{"compound": "O at the Σ5 (210)[001] symmetric tilt boundary in body-centred cubic Mo", "system": "GB solute coverage = 1.13 atoms nm⁻²", "method": "r2SCAN meta-GGA", "remark": "this method missed its lab check", "segregation energy at the most favorable segregation site, referenced to the lowest-energy bulk Mo site (negative means segregation is favorable) [eV]": -2.64}